At the PBE level, In2GaAlP4 [Pmm2] shows a polycrystalline P-wave velocity of 5.500 km s⁻¹, a transverse elastic wave velocity in the polycrystal of 3.118 km s⁻¹ and a Debye temperature from elastic wave velocities of 360.4 K.
According to PW91, cubic CsO4Cl (+1.6% biaxial strain in the (001) plane) has a softest optical mode frequency at q = 0 (negative if unstable) of 18.78 1/cm.
According to GFN1-xTB (tight binding), wurtzite indium nitride (+1.6% biaxial strain in the (0001) plane, other dimensions held) has an elastic strain energy of 4.690 meV/atom and an avg. in-plane stress (+ = tension) of 2.600 GPa.
At the PET-OMAD-S (machine-learned potential) level, W3Ti2ZrN6 [P3m1, trigonal] shows a formation energy from the elements of -1.0 eV per atom.